DFT-PBEsol gives the CdHgS$_{2}$ (100) surface (space group Pmn2$_{1}$) (6.2 Å thin film) an average nearest-neighbor distance of 2.467 Å, a film thickness measured between the outermost atomic centers of 4.441 Å and a minimum nearest-neighbour distance of 2.434 Å.
DFT-PBE gives a neutral oxygen vacancy (V$_{\mathrm{O}}$) (next to 1 Mg and 3 Zn) in MgZnO$_{2}$ (space group P3m1) (36-atom cell, μ$_{i}$ = μ$_{i}$(pure element)) (remark: doubtful: it includes the strain energy of another functional's geometry) a defect formation energy of 4.10 eV.